First-principles data

Compound; Symmetry; Case; Functional; Remark; Result
InAl7N8; Cm; N-site O, an ordered alloy, on the 4b site with 3 Al + 1 In neighbours at a mean 1.92 Å; r2SCAN; -; "number of unpaired spins in charge state +1 0.0; number of unpaired spins in charge state 0 1"
zincblende InP; F-43m; In-site Mn; r²SCAN+rVV10; -; "number of unpaired spins in charge state 0 4; number of unpaired spins in charge state -1 5; m_loc(Mn), q = 0, PAW-sphere projection 4.03 μ_B; m_loc(Mn), q = -1, PAW-sphere projection 4.18 μ_B"
cubic Y2O3; Ia-3; Ba on Y's site, on the 8a site with 6 O neighbours at a mean 2.28 Å; r2SCAN; -; "number of unpaired spins in charge state 0 1; number of unpaired spins in charge state -1 0.0"
rhombohedral AlF3; -; Cr at an interstitial site; r2SCAN; "a lower state may be missing; the guest may have taken a host atom's site"; "number of unpaired spins in charge state +3 3; number of unpaired spins in charge state -1 5; number of unpaired spins in charge state -2 4; m_loc(Cr), q = +3, PAW-sphere projection 2.66 μ_B; m_loc(Cr), q = -1, PAW-sphere projection 3.83 μ_B; m_loc(Cr), q = -2, PAW-sphere projection 3.39 μ_B"
diamond-cubic Ge; Fd-3m; interstitial Mn; r2SCAN; a lower state may be missing; "number of unpaired spins in charge state +2 5; number of unpaired spins in charge state +1 4; number of unpaired spins in charge state 0 3; m_loc(Mn), q = +2, PAW-sphere projection 4.05 μ_B; m_loc(Mn), q = +1, PAW-sphere projection 3.60 μ_B; m_loc(Mn), q = 0, PAW-sphere projection 3.27 μ_B"
α-Al2O3; -; Ti at an interstitial site; r2SCAN; "the spin is unsure; a lower state may be missing; the guest may have taken a host atom's site"; "number of unpaired spins in charge state +4 0.0; number of unpaired spins in charge state +3 1; m_loc(Ti), q = +3, PAW-sphere projection 0.89 μ_B"
monoclinic ZrO2; P21/c; Pd on Zr's site; r2SCAN; the spin is unsure; "number of unpaired spins in charge state 0 0.0; number of unpaired spins in charge state -1 1; number of unpaired spins in charge state -2 0.0; number of unpaired spins in charge state -3 1; number of unpaired spins in charge state -4 0.0; m_loc(Pd), q = -1, PAW-sphere projection 0.64 μ_B"
AlSb; F-43m; Al-site Na; r²SCAN+rVV10; -; "number of unpaired spins in charge state 0 0.0; number of unpaired spins in charge state -1 1; number of unpaired spins in charge state -2 0.0; m_loc(Na), q = -1, PAW-sphere projection 0.01 μ_B"
α-quartz GeO2; -; Cu at an interstitial site; r2SCAN; "the spin is unsure; a lower state may be missing"; "number of unpaired spins in charge state +2 1; number of unpaired spins in charge state +1 0.0; number of unpaired spins in charge state 0 1; m_loc(Cu), q = +2, PAW-sphere projection 0.67 μ_B"
alpha-SnO; -; Sn-site Si; r²SCAN+rVV10; -; "number of unpaired spins in charge state +1 1; m_loc(Si), q = +1, PAW-sphere projection 0.21 μ_B"
GeSi3; P-4m2; Ge-site Ni, an ordered alloy; r2SCAN; -; "number of unpaired spins in charge state -1 1; m_loc(Ni), q = -1, PAW-sphere projection 0.29 μ_B"
ScAl7N8; Cm; Si on N's site, an ordered alloy, on the 2a site with 4 Al neighbours at a mean 1.94 Å; r2SCAN; the spin is unsure; "number of unpaired spins in charge state +5 0.0; number of unpaired spins in charge state +1 2; number of unpaired spins in charge state 0 1; number of unpaired spins in charge state -1 0.0; m_loc(Si), q = +1, PAW-sphere projection 0.44 μ_B; m_loc(Si), q = 0, PAW-sphere projection 0.21 μ_B"
baddeleyite-type HfO2; -; Hf-site Zr; r2SCAN; the spin is unsure; "number of unpaired spins in charge state 0 0.0; number of unpaired spins in charge state -1 1; number of unpaired spins in charge state -2 0.0; m_loc(Zr), q = -1, PAW-sphere projection 0.39 μ_B"
B1 MgO; -; Mn at an interstitial site; r2SCAN; a lower state may be missing; "number of unpaired spins in charge state +3 4; number of unpaired spins in charge state +1 4; number of unpaired spins in charge state 0 3; m_loc(Mn), q = +3, PAW-sphere projection 3.53 μ_B; m_loc(Mn), q = +1, PAW-sphere projection 3.43 μ_B; m_loc(Mn), q = 0, PAW-sphere projection 2.77 μ_B"
4H-SiC; P63mc; C-site In, on the 2b site with 4 Si neighbours at a mean 1.88 Å; r2SCAN; the spin is unsure; "number of unpaired spins in charge state +4 1; number of unpaired spins in charge state 0 1; number of unpaired spins in charge state -1 0.0; m_loc(In), q = +4, PAW-sphere projection 0.20 μ_B; m_loc(In), q = 0, PAW-sphere projection 0.23 μ_B"
BN; F-43m; interstitial Cr; r2SCAN; a lower state may be missing; "number of unpaired spins in charge state +3 3; number of unpaired spins in charge state +2 2; number of unpaired spins in charge state +1 1; number of unpaired spins in charge state 0 0.0; m_loc(Cr), q = +3, PAW-sphere projection 2.09 μ_B; m_loc(Cr), q = +2, PAW-sphere projection 1.42 μ_B"
HfZrO4; P21; Ge on Zr's site, an ordered alloy; r2SCAN; -; "number of unpaired spins in charge state +2 0.0; number of unpaired spins in charge state +1 1; number of unpaired spins in charge state 0 0.0; number of unpaired spins in charge state -2 0.0"
yttrium aluminum garnet (Y3Al5O12); -; Cu at an interstitial site; r2SCAN; "the spin is unsure; a lower state may be missing"; "number of unpaired spins in charge state +2 1; number of unpaired spins in charge state +1 0.0; number of unpaired spins in charge state 0 1; m_loc(Cu), q = +2, PAW-sphere projection 0.61 μ_B"
MgAl2O4 spinel; Fd-3m; Mg-site Li; r2SCAN; -; "number of unpaired spins in charge state 0 1; number of unpaired spins in charge state -1 0.0"
zinc-blende BP; F-43m; Ni on B's site; r2SCAN; -; "number of unpaired spins in charge state +1 0.0; number of unpaired spins in charge state 0 1; number of unpaired spins in charge state -2 1; m_loc(Ni), q = 0, PAW-sphere projection 0.43 μ_B; m_loc(Ni), q = -2, PAW-sphere projection 0.43 μ_B"
WO3; P21/c; W-site Zr; r2SCAN; -; "number of unpaired spins in charge state +2 0.0; number of unpaired spins in charge state +1 1; number of unpaired spins in charge state 0 0.0; number of unpaired spins in charge state -2 0.0"
greenockite (CdS); -; S-site Sn; r²SCAN+rVV10; the spin is unsure; "number of unpaired spins in charge state +2 0.0; number of unpaired spins in charge state +1 3; number of unpaired spins in charge state 0 2; number of unpaired spins in charge state -1 1"
B-Ta2O5; -; Na at an interstitial site; r2SCAN; a lower state may be missing; "number of unpaired spins in charge state +1 0.0; number of unpaired spins in charge state 0 1"
alpha-quartz SiO2; -; Si-site C; r2SCAN; -; "number of unpaired spins in charge state +1 1; number of unpaired spins in charge state 0 0.0; number of unpaired spins in charge state -2 0.0"
Ta3N5; Cmcm; Ta-site Fe, on the 4c site with 6 N neighbours at a mean 2.08 Å; r2SCAN; -; "number of unpaired spins in charge state +4 3; number of unpaired spins in charge state -2 5; number of unpaired spins in charge state -3 4; m_loc(Fe), q = +4, PAW-sphere projection 2.90 μ_B; m_loc(Fe), q = -2, PAW-sphere projection 3.90 μ_B; m_loc(Fe), q = -3, PAW-sphere projection 3.53 μ_B"
tetragonal BaTiO3; P4mm; Ge on Ti's site; r2SCAN; the perfect host is probably unstable at 0 K; "number of unpaired spins in charge state +1 1; number of unpaired spins in charge state 0 0.0"
zincblende ZnSe; -; Zn-site Sb; r2SCAN; -; "number of unpaired spins in charge state +2 1; number of unpaired spins in charge state +1 0.0; number of unpaired spins in charge state 0 1; number of unpaired spins in charge state -1 0.0; m_loc(Sb), q = +2, PAW-sphere projection 0.09 μ_B; m_loc(Sb), q = 0, PAW-sphere projection 0.30 μ_B"
wurtzite BeO; P63mc; Be-site P; r2SCAN; -; "number of unpaired spins in charge state +3 0.0; number of unpaired spins in charge state +1 0.0; number of unpaired spins in charge state 0 1; number of unpaired spins in charge state -1 0.0; number of unpaired spins in charge state -2 1; number of unpaired spins in charge state -3 0.0"
rutile TiO2; -; C at an interstitial site; r2SCAN; a lower state may be missing; "number of unpaired spins in charge state +4 0.0; number of unpaired spins in charge state +3 1"
CuAu-ordered GaAlAs2; P-4m2; As-site Cl, an ordered alloy; r2SCAN; -; "number of unpaired spins in charge state +2 0.0; number of unpaired spins in charge state 0 0.0; number of unpaired spins in charge state -1 1; m_loc(Cl), q = -1, PAW-sphere projection 0.01 μ_B"
cubic GaAs; -; Ga-site Na; r2SCAN; -; "number of unpaired spins in charge state -1 1; number of unpaired spins in charge state -2 0.0"
zincblende AlP; -; N at an interstitial site; r2SCAN; "the spin is unsure; a lower state may be missing"; "number of unpaired spins in charge state +2 1; number of unpaired spins in charge state 0 1; number of unpaired spins in charge state -1 0.0; m_loc(N), q = +2, PAW-sphere projection 0.27 μ_B; m_loc(N), q = 0, PAW-sphere projection 0.10 μ_B"